Computed values

| compound | symmetry | case | method | remark | result |
|---|---|---|---|---|---|
| ordered Rb0.5Na0.25K0.25H | Cmmm, no. 65 | - | BEEF-vdW | - | minimum optical phonon frequency ω_min at the Γ point (imaginary modes negative) -197.1 cm^-1 |
| SrLaAgIn | F-43m, no. 216 | - | AM05 | - | density of states within about 0.2 eV of the Fermi energy 0.778 states/eV per atom; ⟨vF⟩ 3.864 10⁵ m/s |
| Hf2CSi | P63/mmc, no. 194 | - | PBEsol | - | theoretical VBM–CBM gap 0.00 eV |
| La2GeMoO8 | I-4, no. 82 | - | HSE06 | - | lattice parameter a 5.282 angstrom; unit-cell parameter c 11.70 angstrom; density ρ 5.847 g/cc; average nearest-neighbor distance 1.892 angstrom |
| ordered Ga0.25Al0.75As0.75Sb0.25 | Cm, no. 8 | -1% biaxial strain in the (100) plane | PBEsol | - | volume per atom 23.9 Å3/atom |
| Sc2Rh4ZnGa | P4/mmm, no. 123 | - | MACE-MPA-0 (machine-learned potential) | - | stiffness matrix element C44 87.58 GPa; Hill-averaged Poisson ratio 0.311; polycrystalline P-wave velocity 5.450 km/s; shear sound speed (polycrystalline) 2.855 km/s; Debye temperature (elastic) 384.1 K |
| ordered LiIn0.5Al0.5Se0.5S1.5 | Cm, no. 8 | - | PBEsol | - | highest Gamma-point phonon wavenumber of the calculated cell 448.5 cm^-1; ΔE_mix vs. I-42m Li2InAlSe4 and I-42m Li2InAlS4 2.474 meV per atom |
| LaNbAl4 | F-43m | - | PBEsol | without LO-TO splitting | top zone-centre optical mode 426 cm^-1 |